DFT results

compound	symmetry	case	functional	result
IIn<sub>2</sub>P	P3m1, #156	(0001) biaxial strain, ε = +1.6%	LDA	density of states within about 0.4 eV of the Fermi level 0.227 states/eV per atom
Co<sub>4</sub>Rh	R-3m, #166	[0001] axis strained by +1.5%, remaining dimensions unchanged	PBEsol	mean distance to the nearest neighbour 2.466 Å; shortest distance from Co to its first shell of neighbours 2.450 Å; longest distance from Co to its first shell of neighbours 2.611 Å
Bi<sub>2</sub>S<sub>3</sub>	R-3m, #166	(0001) biaxial strain, ε = -1.5%	rev-vdW-DF2	lowest optical phonon at the zone centre (negative if imaginary) 42.94 cm⁻¹
OSeTi	F-43m, #216	fixed ZrOSe cell	PBE	lowest optical phonon at the zone centre (negative if imaginary) -204.9 cm⁻¹
B<sub>2</sub>InSb<sub>3</sub>	P3m1, #156	under 1.5 GPa pressure	r2SCAN	density of states within about 0.2 eV of the Fermi level 0.365 states/eV per atom
GaNbS<sub>2</sub>Se<sub>2</sub>	P2/m, #10	-	PBE+D3(BJ)	density of states within about 0.2 eV of the Fermi level 0.270 states/eV per atom
Ba<sub>4</sub>Bi<sub>3</sub>	I-43d, #220	(111) biaxial strain, ε = -0.75%	PBEsol	energy relative to the unstrained cell 0.733 meV/atom; mean in-plane stress, positive in tension -0.326 GPa
TiTaAl2	P4/mmm	-	PET-OMat-S (machine-learned potential)	shear modulus (Hill average) 68.87 GPa; Young's modulus (Hill average) 175.4 GPa; elastic constant C11 262.6 GPa; elastic constant C12 42.04 GPa; elastic constant C13 97.33 GPa; elastic constant C33 167.4 GPa
HfLaO<sub>6</sub>Sr<sub>2</sub>	Fm-3m, #225	-	LDA	density 6.267 g/cm³; mean distance to the nearest neighbour 2.245 Å; lattice constant a 8.545 Å; mean distance from the La site to its 6 nearest neighbours 2.251 Å
Cd2SeS	P-4m2	-	rev-vdW-DF2	bulk modulus 51 GPa
ordered W<sub>0.5</sub>Mo<sub>0.5</sub>S<sub>2</sub>	P-6m2, #187	(0001) biaxial strain, ε = -1%	LDA	lowest optical phonon at the zone centre (negative if imaginary) 35.21 cm⁻¹
As<sub>2</sub>Br<sub>2</sub>ClI<sub>3</sub>	-	sheet	PET-MAD-S 1.6 (machine-learned potential)	formation energy -0.48 eV per atom
ordered Mg<sub>0.75</sub>Cd<sub>0.25</sub>O	Cm, #8	-	PBEsol	hole mass (harmonic mean over directions) 2.254 m_e
ordered MgSe<sub>0.75</sub>Te<sub>0.25</sub>	P3m1, #156	+0.8% [1-100] uniaxial strain	revPBE	theoretical band gap 1.85 eV
InO<sub>4</sub>RbV	Imm2, #44	-	PBE+U	theoretical gap between filled and empty bands at the mesh's k-points, which can be wider than the band gap (0 if under 0.1 eV) 0.84 eV
ordered Ga<sub>0.5</sub>Al<sub>1.5</sub>O<sub>3</sub>	R3, #146	fixed ScAl<sub>3</sub>O<sub>6</sub> cell	PBE	hole mass (harmonic mean over directions) 1.847 m_e